Simulation summary

Calculations on orthorhombic RuCo (Cmmm, no. 65) with PBEsol yield a N(E) within ~0.2 eV of E_F of 1.604 states/eV per atom, a ⟨v_F⟩ of 3.239 10⁵ m/s, a spin polarization near the Fermi level of -18.28 % and a maximum spin magnetic moment on a single atom of 1.574 μB.